Simulation summary

* wurtzite zinc sulphide: r2SCAN crystal density 4.13 g cm⁻³, E<sub>coh</sub> 3.19 eV per atom [experimental value: density 4.09 g/cm³ (wurtzite 2H, X-ray density); ZnS (phase not stated): cohesive energy 615.51 kJ/mol (enthalpy of atomisation at 298.15 K)]
* Cu3SbTe4 (I-42m), (112) surface: the study of adsorption in HSE06 (starting from r²SCAN+rVV10's structures) (remark: on one of two sides that nearly tie) oxygen adsorption energy calculated with the HSE06 hybrid functional 2.18 eV, sulfur adsorption energy calculated with the HSE06 hybrid functional 0.99 eV, ΔΔE_ads(O − S) from HSE06 hybrid DFT 1.19 eV
* yttrium oxytelluride (Y<sub>2</sub>O<sub>2</sub>Te) (I4/mmm, no. 139): HSE06 calculated electronic band gap 1.65 eV
* Pb<sub>15</sub>MgTe<sub>16</sub> (Im-3m, no. 229), (110) slab: r2SCAN surface energy σ 0.30 J/m2
* MgGa<sub>2</sub>SnAs<sub>4</sub> (I-42m, no. 121): r2SCAN total magnetic moment per atom 0.00 μB/atom
* Rh3BSb (P-1): r2SCAN compression modulus 194 GPa
* orthorhombic BVO: G0W0 from r²SCAN (with r²SCAN's spin-orbit coupling added) calculated spin-orbit-corrected G0W0 minimum direct gap 3.94 eV, calculated energy of the minimum direct gap above E<sub>g</sub> in G₀W₀ with SO coupling 0.07 eV
* AgMg<sub>7</sub>V<sub>8</sub>O<sub>16</sub> (P-1, no. 2): r2SCAN compression modulus 178 GPa
* Hf<sub>3</sub>AlN (Cmcm, no. 63): r²SCAN+rVV10 Wulff shape elongation 1.01, equilibrium crystal shape (ECS) flatness 1.05, fractional area of the dominant set of symmetry-equivalent faces on the Wulff polyhedron 31 %, Wulff-averaged surface energy 2.39 J/m2, E<sub>form</sub> (5 nm NP) -0.774 eV per atom, degree of sphericity of the equilibrium crystal habit 0.95
* Be<sub>8</sub>Sn<sub>8</sub>BiAs<sub>12</sub>P<sub>3</sub> (C2, no. 5), (111) slab: r2SCAN (remark: may be polar) surface energy σ 0.84 J/m2
* Y<sub>2</sub>Ni<sub>2</sub>Cu (Immm, no. 71), (011) slab, spin-restricted: r2SCAN workfunction 2.92 eV
* cubic perovskite CsCaF3 (Pm-3m): r2SCAN mean atomic volume 18.4 Å³ per atom
* In<sub>26</sub>AsN<sub>27</sub> (F-43m, no. 216): r²SCANh crystal density 6.87 g cm⁻³, ΔE vs. competing phases 61 meV per atom
* potassium ditungstate (K<sub>2</sub>W<sub>2</sub>O<sub>7</sub>) (P2<sub>1</sub>/c, no. 14): DD-r²SCANH with spin-orbit coupling calculated electronic band gap 4.91 eV
* pentaniobium trisilicide (Nb<sub>5</sub>Si<sub>3</sub>) (I4/mcm, no. 140), (411) slab: r2SCAN surface energy σ 2.44 J/m2
* Pr<sub>4</sub>Cu<sub>3</sub>Bi<sub>8</sub> (P-42m, no. 111), (111) slab: r2SCAN surface energy σ 0.69 J/m2
* NaCl-type lutetium bismuthide, (100) slab: r²SCAN+rVV10 workfunction 4.04 eV
* Y8MnSc7O24 (P-1): r²SCAN0 crystal density 5.07 g cm⁻³, ΔE vs. competing phases 23 meV per atom
* Cu2ZnGeTeS3 (P1): the study of doping limits (r²SCAN, against HSE06's band edges) p-type doping limit relative to the valence band maximum 0.10 eV, n-type doping limit below the conduction band minimum 0.84 eV
* Cs<sub>12</sub>MnIr<sub>3</sub>F<sub>28</sub> (Immm, no. 71): r2SCAN calculated electronic band gap 0.61 eV
* Sr2GeSe4 (Ama2): r2SCAN minimum site-exchange energy of two unlike atoms 2.57 eV
* Mg<sub>2</sub>PtSi<sub>2</sub> (C2/m, no. 12): r2SCAN crystal density 5.82 g cm⁻³, ΔE vs. competing phases 9 meV per atom, E<sub>coh</sub> 4.21 eV per atom, electronic DOS g(E<sub>F</sub>) 0.25 per eV per atom
* Hf<sub>5</sub>Sn<sub>3</sub>B (P6<sub>3</sub>/mcm, no. 193), (0001) slab: r2SCAN workfunction 3.49 eV
* Na3ReN3 (P21/c): r2SCAN mean atomic volume 15.0 Å³ per atom
* BiGeTe3 (P-31m): r²SCAN+rVV10 compression modulus 24 GPa
* Mn3MoSe6 (R-3): r2SCAN mean atomic volume 20.8 Å³ per atom
* SrAu<sub>2</sub>In<sub>2</sub> (Pnma, no. 62): r²SCAN+rVV10 crystal density 9.71 g cm⁻³, ΔE vs. competing phases -12 meV per atom, E<sub>coh</sub> 3.60 eV per atom, electronic DOS g(E<sub>F</sub>) 0.43 per eV per atom
* BiSc<sub>6</sub>Se<sub>4</sub> (Cmcm, no. 63): r²SCAN+rVV10 crystal density 5.59 g cm⁻³, ΔE vs. competing phases 45 meV per atom, E<sub>coh</sub> 5.01 eV per atom, electronic DOS g(E<sub>F</sub>) 0.69 per eV per atom
* K2ZnSnTe4 (I-42m): r²SCAN+rVV10 crystal density 4.93 g cm⁻³, ΔE vs. competing phases -8 meV per atom, E<sub>coh</sub> 2.90 eV per atom
* distrontium iridium tetroxide (Sr<sub>2</sub>IrO<sub>4</sub>) (I4/mmm, no. 139), (110) slab: r2SCAN surface energy σ 1.00 J/m2
* AgSn<sub>2</sub>As<sub>3</sub> (Cc, no. 9): r2SCAN shear modulus 23 GPa, E 61 GPa
* double perovskite Ba<sub>2</sub>CaMoO<sub>6</sub>: r2SCAN ΔH<sub>f</sub> -2.96 eV per atom